Calculated properties

* gaseous PhCOOH, name: benzoic acid: G0W0@ωB97X-D3(BJ)//ωB97X-D3(BJ) ionisation energy of occupied level 7, counted from the highest, degenerate levels grouped 14.3 eV, ionisation energy of occupied level 8, counted from the highest, degenerate levels grouped 14.9 eV, ionisation energy of occupied level 9, counted from the highest, degenerate levels grouped 15.3 eV, ionisation energy of occupied level 10, counted from the highest, degenerate levels grouped 15.6 eV, ionisation energy of occupied level 11, counted from the highest, degenerate levels grouped 15.6 eV, ionisation energy of occupied level 12, counted from the highest, degenerate levels grouped 16.4 eV
* a single B adatom on Cu(110): transition-state theory on RPBE with r²SCAN+rVV10's prefactor (remark: the same calculation in r2SCAN+rVV10 missed its lab check on barriers; the adatom is metastable, as it's lower once it enters or rearranges the surface) adatom hop rate per path along the easy diffusion direction at 25 °C 2.3e+09 s⁻¹, adatom hop rate per path along the easy diffusion direction at 100 °C 1.2e+10 s⁻¹, adatom hop rate per path along the easy diffusion direction at 250 °C 8.1e+10 s⁻¹, adatom hop rate per path along the easy diffusion direction at 400 °C 2.3e+11 s⁻¹
* Cr substituting for Rh at the Σ3 (111)[1-10] symmetric tilt grain boundary in CsCl-type RhAl, one solute atom per 0.61 nm²: r²SCAN (remark: not checked against measurements) energy of the solute at its most stable segregation site minus that on a substitutional site in bulk RhAl -0.46 eV
* non-crystalline In-Ga oxide of metal composition In:Ga = 1:5, In atom (bonded to 5 O at 2.05 to 2.21 Å), defect-free quenched configuration #8: LAK on r²SCAN geometries (remark: such values missed their lab check, which had only other elements; a learned potential made the glass) C_Q(¹¹⁵In) 251 MHz